Crystal; Symmetry; Theory; Result
Na2MnSb2S6; C2/m; r²SCAN; atomic volume 22.8 Å³/atom
S1 Se2 Sn3; Immm; r²SCAN+rVV10; "Im ε_inter at ħω = 0.5 eV 21; Im ε_inter at ħω = 0.75 eV 17; Im ε_inter at ħω = 1 eV 19; Im ε_inter at ħω = 1.25 eV 23; Im ε_inter at ħω = 1.5 eV 26; Im ε_inter at ħω = 2 eV 37"
Mg1 O9 Ru2 Sr3; P-3m1; r²SCAN; "magnesium electric field gradient (V_zz) 0.00 ×10²¹ V/m²; ruthenium electric field gradient (V_zz) -0.54 ×10²¹ V/m²; η of the EFG at Ru 0.00; magnitude of e²qQ/h at the Ru site 5.95 MHz; highest NQR transition frequency for Ru 1.79 MHz"
Cu2 Dy1 O2 Se2 Tb1; P4mm; r²SCAN; "avg. Bader vol. (Tb) 14.8 Å^3; avg. Bader vol. (Dy) 14.4 Å^3; avg. Bader vol. (Cu) 13.1 Å^3; avg. Bader vol. (O) 12.1 Å^3; avg. Bader vol. (Se) 25.5 Å^3"